First-principles data

When gaseous MnO2F (name: fluorodioxomanganese) is calculated with G0W0@ωB97X-D3(BJ)//ωB97X-D3(BJ) (remark: not checked against measurements; a ground state's spin is unsure), the binding energy of occupied level 1 (counted from the highest, with levels of like energy grouped) is 11.8 eV, the binding energy of occupied level 2 (counted from the highest, with levels of like energy grouped) is 12.5 eV, the binding energy of occupied level 3 (counted from the highest, with levels of like energy grouped) is 12.8 eV, the binding energy of occupied level 4 (counted from the highest, with levels of like energy grouped) is 13.1 eV, the binding energy of occupied level 5 (counted from the highest, with levels of like energy grouped) is 13.9 eV and the binding energy of occupied level 6 (counted from the highest, with levels of like energy grouped) is 14.2 eV.